Calculated properties

## hexagonal GeO2, Hf_Ge-Hf_Ge complex, spin-1/2 center with charge +1 and roughly C1 symmetry
DFT-HSE06 results
remark: a lower, rearranged state exists
net spin on all the Ge atoms: 0.00 electrons
net spin on all the Hf atoms: -0.03 electrons
net spin on all the O atoms: 1.03 electrons

## cubic Y2O3 in Ia-3, Ge on Y's site next to Zr on Y's site, charge +1, spin 1/2, on the Y site with 6 O at a mean 2.28 Å and the Y site with 6 O at a mean 2.28 Å, about C1 symmetry
DFT-HSE06 results
remark: this charge is never the stable one
net spin on all the Ge atoms: 0.48 electrons
net spin on all the O atoms: 0.49 electrons
net spin on all the Y atoms: 0.03 electrons
net spin on all the Zr atoms: 0.01 electrons

## diamond-cubic Ge in Fd-3m, #227, In_Ge-V_Ge complex, experimental lattice parameters, defect charge 0, spin state S = 1/2, approx. C2h
PBEsol on HSE06 geometries results
remark: probably depends on the cell's size; sensitive to the k-mesh
net spin on all the Ge atoms: 0.99 electrons
net spin on all the In atoms: 0.01 electrons

## A-La2O3, Ge_La-V_O complex, S = 1/2 center of charge 0 and roughly Cs symmetry, on the O site coordinated by 4 La at 2.39 Å on average
PBEsol on HSE06 geometries results
remark: this charge is never the stable one
net spin on all the Ge atoms: 0.47 electrons
net spin on all the La atoms: 0.24 electrons
net spin on all the O atoms: 0.29 electrons